monoclinic InTlS (C2/m)
functional: PET-MAD-S 1.6 (machine-learned potential)
ΔHf: -0.44 eV atom⁻¹

Pt10SnPb (Pmmm)
functional: DFT-HSE06
volume: 16.1 Å3/atom

Rb2Na2AuBr2Cl (P2/m)
functional: DFT-PBEsol
ΔHf: -1.29 eV atom⁻¹

Cd2GeSe4 (Fmm2)
functional: DFT-PBEsol
remark: doubtful: it relaxed to a cell whose proportions differ from the given one's by over 8%
volume: 27.5 Å3/atom